crystal, space group, system, theory, remark, result
VW4Ge3, I4/mcm, under biaxial strain of -1.5% in the (001) plane, PBEsol, "doubtful: the average over energy may be far from the value at the Fermi level itself, and can even change the other way", density of states within about 0.4 eV of the Fermi level 0.548 states/eV per atom
ZrNbO4, Pmmm, lattice fixed to that of ZrTiO4, r2SCAN, -, density of states within about 0.4 eV of the Fermi level 0.418 states/eV per atom
Mo3ReS6Te2, Cm, P = 2 GPa, r²SCAN+D3(BJ), -, density of states within about 0.4 eV of the Fermi level 0.233 states/eV per atom
CoAuPd4Sn6, P-3m1, -, r2SCAN, -, density of states within about 0.4 eV of the Fermi level 0.458 states/eV per atom
CrRhNi2, F222, +2.4% biaxial strain in the (001) plane, r2SCAN, doubtful, "density of states within about 0.4 eV of the Fermi level 1.201 states/eV per atom; largest spin moment on one atom 2.798 μB; mean in-plane stress, positive in tension 5.972 GPa"
Pt6CuSb, I4/mmm, -, vdW-DF3-opt1, -, density of states within about 0.4 eV of the Fermi level 0.747 states/eV per atom
hexagonal Laves phase Mn2Co3Ge, P63/mmc, -1% biaxial strain in the (11-20) plane, HSE06, -, "density of states within about 0.4 eV of the Fermi level 0.307 states/eV per atom; spin polarisation near the Fermi level -14.39 %; largest spin moment on one atom 4.168 μB; energy relative to the unstrained cell 2.157 meV/atom; mean in-plane stress, positive in tension -2.758 GPa"
Ti2TaMoC3, P-1, under biaxial strain of +0.5% in the (010) plane, r2SCAN, -, "density of states within about 0.4 eV of the Fermi level 0.418 states/eV per atom; energy relative to the unstrained cell 0.849 meV/atom; mean in-plane stress, positive in tension 2.262 GPa"
Pt7Ge3Si, P-6m2, lattice fixed to that of Ni7Ge3Si, PBEsol, -, density of states within about 0.4 eV of the Fermi level 0.293 states/eV per atom
Zr2Ni12Si7, P-3, under biaxial strain of -2.4% in the (11-20) plane, r2SCAN, -, "density of states within about 0.4 eV of the Fermi level 0.478 states/eV per atom; energy relative to the unstrained cell 13.54 meV/atom; mean in-plane stress, positive in tension -7.522 GPa"
WCrSi4C6, P3m1, -, AM05, -, density of states within about 0.4 eV of the Fermi level 0.284 states/eV per atom; spin polarisation near the Fermi level 16.88 %; largest spin moment on one atom 1.546 μB
Cr2CN, Pmma, -, TPSS, -, density of states within about 0.4 eV of the Fermi level 0.535 states/eV per atom
La2Y2PtCu3, Cm, -, PBEsol, -, density of states within about 0.4 eV of the Fermi level 0.864 states/eV per atom; energy relative to the Pmm2 order with 75% unlike pairs -4.145 meV/atom
Ni6Pd2Sn3Sb, Pmm2, uniaxial strain ε = -0.5% along [001], LDA, -, density of states within about 0.4 eV of the Fermi level 0.652 states/eV per atom
HfTi3Se8, C2/m, -, WC, -, density of states within about 0.4 eV of the Fermi level 0.288 states/eV per atom
Pd8Sn3Pb, Pm, uniaxial strain ε = -2% along [100], r2SCAN, -, density of states within about 0.4 eV of the Fermi level 0.354 states/eV per atom